Relaxed structures from a DFT study of Hf(NMe2)4 adsorbed on GaN(0001), with three Cl for every four top Ga atoms

They can include metastable forms and reference structures, such as a clean host or a free molecule. Learned potentials proposed many of the starting structures, and made any amorphous part.

A slab (C8Cl9Ga48H33HfN52), relaxed in r2SCAN+rVV10 with the first 57 atoms held:
151
Lattice="11.0056 0 0 -5.5028 9.5311 0 0 0 36" pbc="T T F"
H 1.829 0.009 5
H -0.906 1.589 5
H 1.829 3.167 5
H 7.332 3.187 5
H 4.597 4.766 5
H 7.332 6.345 5
H 1.829 6.364 5
H -0.906 7.943 5
H 1.829 9.522 5
N 7.339 0.003 6.02
N 4.586 1.589 5.954
N 10.085 1.589 6.02
N 1.836 3.18 6.02
N 7.339 3.174 6.02
N -0.917 4.766 5.954
N 4.582 4.766 6.02
N -3.667 6.357 6.02
N 1.836 6.351 6.02
N -0.921 7.943 6.02
N 4.586 7.943 5.954
N -3.667 9.528 6.02
Ga 3.708 0.068 6.603
Ga 0.917 1.589 6.639
Ga 6.341 1.589 6.603
Ga 3.708 3.109 6.603
Ga -1.795 3.245 6.603
Ga 0.838 4.766 6.603
Ga 6.42 4.766 6.639
Ga -1.795 6.286 6.603
Ga 3.708 6.422 6.603
Ga 0.917 7.943 6.639
Ga 6.341 7.943 6.603
Ga 3.708 9.463 6.603
N 3.668 0 8.56
N 9.171 0 8.56
N 0.917 1.589 8.56
N 6.42 1.589 8.56
N -1.834 3.177 8.56
N 3.668 3.177 8.56
N 0.917 4.766 8.56
N 6.42 4.766 8.56
N -1.834 6.354 8.56
N 3.668 6.354 8.56
N -4.586 7.943 8.56
N 0.917 7.943 8.56
Ga 1.834 0 9.198
Ga 7.337 0 9.198
Ga -0.917 1.589 9.198
Ga 4.586 1.589 9.198
Ga 1.834 3.177 9.198
Ga 7.337 3.177 9.198
Ga -0.917 4.766 9.198
Ga 4.586 4.766 9.198
Ga -3.668 6.354 9.198
Ga 1.834 6.354 9.198
Ga -0.917 7.943 9.198
Ga 4.586 7.943 9.198
N 7.322 0.01 11.129
N 4.584 1.579 11.148
N 7.369 3.202 11.145
N 4.591 4.726 11.145
N -0.907 4.768 11.148
N 1.85 6.363 11.129
N 7.3 6.37 11.145
N -0.918 7.925 11.129
N 4.579 7.95 11.148
N 1.835 0.003 11.154
N -0.915 1.587 11.153
N 1.832 3.177 11.154
Ga 9.148 0.005 11.78
Ga 0.918 1.589 11.815
Ga 6.429 1.622 11.756
Ga 3.658 3.148 11.823
Ga -1.803 3.183 11.822
Ga 0.933 4.784 11.781
Ga 6.42 4.766 11.811
Ga -1.867 6.345 11.755
Ga 3.693 6.33 11.755
Ga 0.917 7.943 11.754
Ga 6.4 7.967 11.823
Ga -1.826 9.509 11.781
N 9.093 0.013 13.73
N 6.444 1.663 13.681
N 0.968 4.827 13.73
N -1.91 6.337 13.68
N 3.722 6.296 13.68
N 0.917 7.943 13.689
N -1.805 9.456 13.73
N 0.918 1.588 13.752
N 3.651 3.091 13.807
N -1.75 3.204 13.806
N 6.421 4.766 13.753
N 6.355 8.001 13.807
Ga 7.254 0.03 14.339
Ga 1.903 6.411 14.338
Ga -0.901 7.854 14.338
Ga 1.855 0.026 14.438
Ga 4.629 1.498 14.364
Ga 10.102 1.557 14.437
Ga 1.802 3.182 14.438
Ga 7.385 3.215 14.411
Ga 4.595 4.707 14.413
Ga -0.86 4.848 14.363
Ga 7.283 6.376 14.414
Ga 4.486 7.95 14.362
Cl 5.836 0.353 16.204
Cl -0.467 6.466 16.203
Cl 2.886 7.482 16.201
Cl 2.523 0.469 16.477
Cl 10.152 0.758 16.477
Cl 7.699 3.23 16.547
Cl 1.09 3.537 16.478
Cl 4.454 4.442 16.549
Cl 7.129 6.635 16.55
H 5.073 7.799 18.227
H 4.366 2.141 18.27
H -1.245 4.291 18.262
H 6.063 2.005 18.742
H 4.12 6.446 18.85
H -1.832 5.826 18.913
C 5.057 2.192 19.124
C 4.827 7.228 19.134
H 8.832 2.161 19.188
C -1.57 4.8 19.181
H -3.639 8.187 19.188
H 2.942 3.841 19.384
N 6.007 6.652 19.729
H 4.787 1.37 19.806
N 4.989 3.477 19.777
N 8.308 4.129 19.783
H 4.321 7.924 19.824
H -0.704 4.829 19.859
C 8.596 2.742 20.093
C -4.012 7.656 20.076
C 3.646 3.78 20.228
Hf 6.466 4.77 20.324
H 7.733 2.26 20.573
H -3.147 7.198 20.575
H 3.615 4.745 20.75
H 9.448 2.644 20.783
H -4.422 8.407 20.768
H 3.264 3.02 20.926
N 6.445 4.917 22.377
H 4.848 6.281 22.387
H 8.062 3.629 22.746
C 5.472 5.717 23.086
C 7.318 4.215 23.289
H 4.808 5.1 23.712
H 5.958 6.444 23.754
H 6.76 3.529 23.945
H 7.86 4.913 23.946

A slab (C8Cl9Ga48H33HfN52), relaxed in r2SCAN+rVV10 with the first 57 atoms held:
151
Lattice="11.0056 0 0 -5.5028 9.5311 0 0 0 36" pbc="T T F"
H 1.829 0.009 5
H -0.906 1.589 5
H 1.829 3.167 5
H 7.332 3.187 5
H 4.597 4.766 5
H 7.332 6.345 5
H 1.829 6.364 5
H -0.906 7.943 5
H 1.829 9.522 5
N 7.339 0.003 6.02
N 4.586 1.589 5.954
N 10.085 1.589 6.02
N 1.836 3.18 6.02
N 7.339 3.174 6.02
N -0.917 4.766 5.954
N 4.582 4.766 6.02
N -3.667 6.357 6.02
N 1.836 6.351 6.02
N -0.921 7.943 6.02
N 4.586 7.943 5.954
N -3.667 9.528 6.02
Ga 3.708 0.068 6.603
Ga 0.917 1.589 6.639
Ga 6.341 1.589 6.603
Ga 3.708 3.109 6.603
Ga -1.795 3.245 6.603
Ga 0.838 4.766 6.603
Ga 6.42 4.766 6.639
Ga -1.795 6.286 6.603
Ga 3.708 6.422 6.603
Ga 0.917 7.943 6.639
Ga 6.341 7.943 6.603
Ga 3.708 9.463 6.603
N 3.668 0 8.56
N 9.171 0 8.56
N 0.917 1.589 8.56
N 6.42 1.589 8.56
N -1.834 3.177 8.56
N 3.668 3.177 8.56
N 0.917 4.766 8.56
N 6.42 4.766 8.56
N -1.834 6.354 8.56
N 3.668 6.354 8.56
N -4.586 7.943 8.56
N 0.917 7.943 8.56
Ga 1.834 0 9.198
Ga 7.337 0 9.198
Ga -0.917 1.589 9.198
Ga 4.586 1.589 9.198
Ga 1.834 3.177 9.198
Ga 7.337 3.177 9.198
Ga -0.917 4.766 9.198
Ga 4.586 4.766 9.198
Ga -3.668 6.354 9.198
Ga 1.834 6.354 9.198
Ga -0.917 7.943 9.198
Ga 4.586 7.943 9.198
N 1.845 0.001 11.144
N 7.31 0.017 11.132
N 4.575 1.579 11.146
N 10.083 1.579 11.145
N 1.828 3.186 11.145
N 7.361 3.197 11.148
N 4.591 4.735 11.149
N -0.903 4.762 11.146
N 1.862 6.368 11.132
N 7.307 6.365 11.148
N -0.919 7.912 11.131
N 4.582 7.957 11.146
Ga 9.135 0.001 11.782
Ga 0.917 1.589 11.77
Ga 6.41 1.625 11.777
Ga -1.806 3.178 11.815
Ga 3.654 3.153 11.814
Ga 0.935 4.796 11.783
Ga 6.42 4.766 11.813
Ga -1.861 6.327 11.775
Ga 3.705 6.345 11.777
Ga 0.917 7.942 11.757
Ga -4.6 7.967 11.813
Ga -1.817 9.501 11.782
N 9.061 0.014 13.733
N 0.916 1.588 13.696
N 6.39 1.675 13.709
N 0.983 4.852 13.733
N -1.895 6.286 13.707
N 3.759 6.338 13.711
N 0.917 7.941 13.687
N -1.791 9.43 13.732
N 3.628 3.111 13.783
N -1.757 3.177 13.784
N 6.42 4.766 13.764
N -4.623 8.011 13.781
Ga 7.219 0.04 14.343
Ga 1.927 6.433 14.345
Ga -0.894 7.821 14.344
Ga 1.868 0.045 14.38
Ga 4.564 1.506 14.445
Ga 10.11 1.538 14.383
Ga 1.778 3.182 14.383
Ga 7.382 3.206 14.402
Ga 4.588 4.712 14.401
Ga -0.836 4.791 14.447
Ga 7.289 6.379 14.4
Ga 4.527 8.004 14.444
Cl 10.519 0.24 16.265
Cl 5.999 0.336 16.27
Cl 2.77 1.047 16.264
Cl 0.461 3.46 16.267
Cl -0.553 6.603 16.271
Cl 2.783 7.319 16.279
Cl 7.831 3.255 16.532
Cl 4.42 4.289 16.531
Cl 7.017 6.74 16.53
H 8.24 0.938 18.107
H 2.207 5.008 18.142
H -2.176 8.343 18.065
H 3.372 8.936 18.716
H 4.281 0.104 18.805
H 0.612 5.104 18.898
C 8.424 0.353 19.018
C -1.8 8.734 19.02
C 1.685 5.112 19.102
H -2.055 6.028 19.113
H 4.085 6.362 19.14
H 6.291 1.981 19.304
H 9.168 0.908 19.612
H -2.682 9.027 19.614
H 1.924 4.219 19.7
N -0.987 7.762 19.709
N 7.205 0.127 19.758
N 2.063 6.33 19.781
C -1.72 6.552 20.021
C 3.483 6.39 20.061
C 6.584 1.369 20.171
Hf 0.919 7.887 20.384
H -1.096 5.855 20.594
H -2.613 6.762 20.63
H 3.739 7.317 20.59
H 3.812 5.552 20.695
H 5.679 1.178 20.758
H 7.257 1.978 20.793
N 0.773 7.877 22.433
H -0.967 9.053 22.435
H 2.453 6.674 22.806
C -0.259 8.605 23.138
C 1.686 7.231 23.349
H -0.835 7.946 23.806
H 0.156 9.413 23.761
H 1.164 6.519 24.007
H 2.195 7.957 24.002

A slab (C8Cl9Ga48H33HfN52), relaxed in r2SCAN+rVV10 with the first 57 atoms held:
151
Lattice="11.0056 0 0 -5.5028 9.5311 0 0 0 36" pbc="T T F"
H 1.829 0.009 5
H -0.906 1.589 5
H 1.829 3.167 5
H 7.332 3.187 5
H 4.597 4.766 5
H 7.332 6.345 5
H 1.829 6.364 5
H -0.906 7.943 5
H 1.829 9.522 5
N 7.339 0.003 6.02
N 4.586 1.589 5.954
N 10.085 1.589 6.02
N 1.836 3.18 6.02
N 7.339 3.174 6.02
N -0.917 4.766 5.954
N 4.582 4.766 6.02
N -3.667 6.357 6.02
N 1.836 6.351 6.02
N -0.921 7.943 6.02
N 4.586 7.943 5.954
N -3.667 9.528 6.02
Ga 3.708 0.068 6.603
Ga 0.917 1.589 6.639
Ga 6.341 1.589 6.603
Ga 3.708 3.109 6.603
Ga -1.795 3.245 6.603
Ga 0.838 4.766 6.603
Ga 6.42 4.766 6.639
Ga -1.795 6.286 6.603
Ga 3.708 6.422 6.603
Ga 0.917 7.943 6.639
Ga 6.341 7.943 6.603
Ga 3.708 9.463 6.603
N 3.668 0 8.56
N 9.171 0 8.56
N 0.917 1.589 8.56
N 6.42 1.589 8.56
N -1.834 3.177 8.56
N 3.668 3.177 8.56
N 0.917 4.766 8.56
N 6.42 4.766 8.56
N -1.834 6.354 8.56
N 3.668 6.354 8.56
N -4.586 7.943 8.56
N 0.917 7.943 8.56
Ga 1.834 0 9.198
Ga 7.337 0 9.198
Ga -0.917 1.589 9.198
Ga 4.586 1.589 9.198
Ga 1.834 3.177 9.198
Ga 7.337 3.177 9.198
Ga -0.917 4.766 9.198
Ga 4.586 4.766 9.198
Ga -3.668 6.354 9.198
Ga 1.834 6.354 9.198
Ga -0.917 7.943 9.198
Ga 4.586 7.943 9.198
N 1.845 0.001 11.145
N 7.311 0.017 11.132
N 4.575 1.578 11.146
N 10.084 1.579 11.145
N 1.828 3.187 11.145
N 7.361 3.197 11.148
N 4.591 4.735 11.148
N -0.903 4.762 11.146
N 1.862 6.369 11.132
N 7.308 6.365 11.148
N -0.919 7.912 11.132
N 4.582 7.957 11.146
Ga 9.136 0 11.782
Ga 0.917 1.589 11.77
Ga 6.41 1.625 11.776
Ga -1.806 3.178 11.813
Ga 3.655 3.152 11.814
Ga 0.936 4.797 11.782
Ga 6.42 4.765 11.813
Ga -1.86 6.327 11.776
Ga 3.706 6.345 11.777
Ga 0.917 7.943 11.757
Ga -4.6 7.967 11.814
Ga -1.817 9.501 11.782
N 9.062 0.014 13.733
N 0.917 1.59 13.696
N 6.391 1.674 13.708
N 0.984 4.854 13.733
N -1.893 6.285 13.709
N 3.759 6.338 13.71
N 0.917 7.943 13.687
N -1.792 9.431 13.732
N 3.629 3.11 13.783
N -1.756 3.176 13.782
N 6.42 4.765 13.764
N -4.622 8.01 13.782
Ga 7.22 0.041 14.344
Ga 1.929 6.435 14.344
Ga -0.895 7.823 14.344
Ga 1.867 0.046 14.382
Ga 4.566 1.506 14.447
Ga 10.111 1.537 14.381
Ga 1.779 3.183 14.383
Ga 7.383 3.205 14.401
Ga 4.588 4.712 14.402
Ga -0.834 4.788 14.444
Ga 7.289 6.378 14.4
Ga 4.526 8.003 14.446
Cl 10.532 0.247 16.262
Cl 5.997 0.347 16.271
Cl 2.771 1.046 16.266
Cl 0.458 3.474 16.267
Cl -0.557 6.629 16.276
Cl 2.792 7.337 16.273
Cl 7.833 3.253 16.531
Cl 4.41 4.294 16.532
Cl 7.008 6.732 16.53
H 8.321 0.861 18.062
H 2.216 5.094 18.14
H -2.263 8.287 18.123
H 0.559 5.32 18.713
H 3.457 8.926 18.819
H 4.112 0.09 18.888
C 8.468 0.349 19.022
C 1.598 5.229 19.038
H 6.252 1.926 19.089
H -2.035 5.983 19.121
C -1.92 8.686 19.086
H 4.073 6.239 19.384
H 9.16 0.971 19.614
H 1.687 4.303 19.631
N 7.216 0.139 19.707
H -2.818 8.923 19.678
N 2.002 6.393 19.79
N -1.058 7.75 19.77
C 6.534 1.383 20.004
C -1.717 6.49 20.045
C 3.377 6.299 20.235
Hf 0.857 7.965 20.389
H 5.617 1.197 20.576
H 7.161 2.056 20.608
H -1.044 5.805 20.578
H -2.611 6.623 20.673
H 3.657 7.178 20.827
H 3.547 5.412 20.864
N 0.897 8.121 22.438
H 2.777 9.057 22.456
H -0.984 7.257 22.792
C 2.027 8.67 23.153
C -0.129 7.657 23.343
H 2.516 7.92 23.793
H 1.726 9.504 23.806
H 0.24 6.865 24.013
H -0.503 8.471 23.984

A slab (C8Cl9Ga48H33HfN52), relaxed in r2SCAN+rVV10 with the first 57 atoms held:
151
Lattice="11.0056 0 0 -5.5028 9.5311 0 0 0 36" pbc="T T F"
H 1.829 0.009 5
H -0.906 1.589 5
H 1.829 3.167 5
H 7.332 3.187 5
H 4.597 4.766 5
H 7.332 6.345 5
H 1.829 6.364 5
H -0.906 7.943 5
H 1.829 9.522 5
N 7.339 0.003 6.02
N 4.586 1.589 5.954
N 10.085 1.589 6.02
N 1.836 3.18 6.02
N 7.339 3.174 6.02
N -0.917 4.766 5.954
N 4.582 4.766 6.02
N -3.667 6.357 6.02
N 1.836 6.351 6.02
N -0.921 7.943 6.02
N 4.586 7.943 5.954
N -3.667 9.528 6.02
Ga 3.708 0.068 6.603
Ga 0.917 1.589 6.639
Ga 6.341 1.589 6.603
Ga 3.708 3.109 6.603
Ga -1.795 3.245 6.603
Ga 0.838 4.766 6.603
Ga 6.42 4.766 6.639
Ga -1.795 6.286 6.603
Ga 3.708 6.422 6.603
Ga 0.917 7.943 6.639
Ga 6.341 7.943 6.603
Ga 3.708 9.463 6.603
N 3.668 0 8.56
N 9.171 0 8.56
N 0.917 1.589 8.56
N 6.42 1.589 8.56
N -1.834 3.177 8.56
N 3.668 3.177 8.56
N 0.917 4.766 8.56
N 6.42 4.766 8.56
N -1.834 6.354 8.56
N 3.668 6.354 8.56
N -4.586 7.943 8.56
N 0.917 7.943 8.56
Ga 1.834 0 9.198
Ga 7.337 0 9.198
Ga -0.917 1.589 9.198
Ga 4.586 1.589 9.198
Ga 1.834 3.177 9.198
Ga 7.337 3.177 9.198
Ga -0.917 4.766 9.198
Ga 4.586 4.766 9.198
Ga -3.668 6.354 9.198
Ga 1.834 6.354 9.198
Ga -0.917 7.943 9.198
Ga 4.586 7.943 9.198
N 1.843 0 11.146
N 7.311 0.018 11.13
N 4.575 1.577 11.145
N 10.084 1.581 11.143
N 1.829 3.185 11.143
N 7.362 3.199 11.149
N 4.594 4.733 11.146
N -0.904 4.762 11.145
N 1.861 6.368 11.128
N -0.919 7.912 11.13
N 4.582 7.957 11.144
N 7.308 6.366 11.15
Ga 9.137 0.002 11.781
Ga 0.916 1.59 11.773
Ga 6.41 1.627 11.776
Ga -1.806 3.179 11.819
Ga 3.655 3.152 11.814
Ga 0.935 4.795 11.779
Ga 6.421 4.767 11.819
Ga -1.86 6.327 11.78
Ga 3.705 6.342 11.767
Ga 0.917 7.944 11.752
Ga 6.403 7.967 11.819
Ga -1.818 9.5 11.782
N 9.065 0.016 13.727
N 0.914 1.59 13.698
N 6.39 1.675 13.708
N 0.985 4.85 13.725
N -1.891 6.287 13.712
N 3.756 6.331 13.693
N 0.919 7.944 13.679
N -1.794 9.428 13.732
N 3.631 3.111 13.782
N -1.757 3.179 13.788
N 6.422 4.769 13.773
N 6.375 8.011 13.793
Ga 7.224 0.041 14.339
Ga 1.927 6.432 14.326
Ga -0.89 7.823 14.344
Ga 1.865 0.048 14.384
Ga 4.564 1.505 14.441
Ga 10.108 1.54 14.392
Ga 1.781 3.182 14.388
Ga 7.382 3.205 14.411
Ga 4.587 4.713 14.401
Ga -0.829 4.791 14.448
Ga 7.293 6.382 14.413
Ga 4.512 7.997 14.436
Cl 2.846 7.371 16.233
Cl 6.004 0.331 16.263
Cl 10.481 0.328 16.297
Cl 2.769 1.062 16.258
Cl 0.49 3.5 16.277
Cl -0.506 6.616 16.264
Cl 7.817 3.232 16.542
Cl 4.393 4.332 16.534
Cl 7.081 6.773 16.543
H 1.927 5.263 18.126
H -1.892 8.696 18.072
H 4.775 1.361 18.576
H 2.3 9.049 18.57
H -0.503 4.937 18.902
H 2.976 6.28 19.125
H 3.982 8.846 19.085
H 8.689 0.897 19.227
C 2.149 5.566 19.16
C -1.833 8.517 19.154
H -1.836 7.432 19.296
C 3.032 9.343 19.336
C 4.841 1.028 19.623
H -2.758 8.915 19.601
H 2.506 4.664 19.684
N -0.653 9.117 19.74
N 0.996 6.142 19.812
C -0.099 5.197 19.894
H 5.754 1.455 20.047
H 3.982 1.471 20.151
H 0.215 4.256 20.373
H -0.924 5.603 20.489
Hf 0.789 7.999 20.647
N 2.559 8.987 20.658
H 4.457 8.946 21.585
H 9.112 0.964 21.701
C 3.464 9.405 21.702
N 0.173 7.719 22.562
H -1.385 9.114 22.648
H 3.072 9.119 22.68
H 1.62 6.209 22.798
C -0.906 8.363 23.277
C 0.82 6.698 23.363
H -1.675 7.64 23.589
H 0.111 5.916 23.677
H -0.546 8.862 24.189
H 1.266 7.119 24.276
